Simulation summary

compound, system, functional, remark, result
CH3-terminated amorphous SiO2 (4.1 Si-CH3 nm⁻²), "C atom (in a molecule with no bond to the surface; bonded to O and Co; one of 6 alike) of intact adsorbed dicobalt hexacarbonyl tert-butylacetylene, coverage 0.69 per nm²", r²SCAN+rVV10, "one small patch, and a learned potential made the glass", interatomic distance between bonded C and O atoms 1.14 angstrom; interatomic distance between bonded C and Co atoms 1.78 angstrom; height relative to the topmost heavy atom of the surface before adsorption 2.3 angstrom
"hydroxylated monoclinic HfO2(-111), with 2.3 terminal OH and 2.3 bridging OH per nm²", "C atom (bonded to O and Mo, and to O of the surface) of intact adsorbed Mo(CO)6, coverage 0.76 per nm²", r²SCAN+rVV10, a bond of the surface opens, interatomic distance between bonded C and O atoms 1.28 angstrom; interatomic distance between bonded C and Mo atoms 2.21 angstrom; C–O bond length to the surface 1.32 angstrom; height relative to the topmost heavy atom of the surface before adsorption 0.5 angstrom
(2×2)-O_hcp/Ru(0001) at θ_O = 0.25, "C atom (bonded to O and 2 C, and to Ru of the surface) of intact adsorbed hexafluoroacetylacetone (enol), coverage 0.99 per nm²", r²SCAN+rVV10, -, interatomic distance between bonded C and O atoms 1.40 angstrom; smallest bond length d(C–C) 1.49 angstrom; longest C–C bond 1.54 angstrom; C–Ru bond length to the surface 2.11 angstrom; height relative to the topmost heavy atom of the surface before adsorption 0.9 angstrom